Computed values

With LDA on r2SCAN+rVV10 geometries, we obtain for N dopant on the O site at the 180° (010) domain wall in orthorhombic Pca2_1 HfO2 (with the tetragonal pattern kept and the polar layers in register, charge -1, defect at (0.25, 0.75, 0.25) of the non-polar parent's cell, 3-fold O site, one defect per 106 Å² of wall, wall moving with oxygen staying in its cation tetrahedron) (remark: not checked against measurements; uncorrected for its images' field, which can attract the wall) an energy barrier for the domain wall to step through the defect in the easier direction of 0.102 eV, an activation energy of the single wall step that crosses the defect, taken in the harder direction of 0.104 eV, an overall migration barrier of the domain wall past the defect in the easier direction of 0.525 eV and an overall activation energy for the domain wall to cross the defect, harder direction of 0.528 eV. Calculations on tetragonal (P42/nmc) ZrO2 with Sr on 6.25% of the cation sites and compensating vacancies on 3.12% of the O sites (clamped to the polar phase's (111) plane at +2% biaxial strain, in its own lowest orientation, one quasi-random Zr30Sr2O62 cell) with r²SCAN (remark: the same calculation in r2SCAN+rVV10 missed its lab check; the tetragonal cell is distorted, and is tetragonal only on average; linear only in small fields) yield a direction-averaged clamped-strain static permittivity of 36.4, a static permittivity normal to the film at fixed strain, with its fourfold axis at about 55° to the film's normal of 25.3, a minimum principal value of the static relative permittivity tensor at fixed strain of 23.7, a middle principal static relative permittivity at fixed strain of 29.0 and a greatest principal value of the static relative permittivity tensor at zero strain change of 56.4.